Q: What does DFT-r2SCAN give for Cl replacing Si at the Σ11 (113)[1-10] STGB in fluorite-structure NiSi2 (substituting on the most compressed Si site, one solute atom per 0.72 nm²) (remark: not checked against measurements; the solute relaxes over 1 Å off that site)?
A: The segregation energy relative to a substitutional site in bulk NiSi2 (negative = favorable segregation) is -0.81 eV.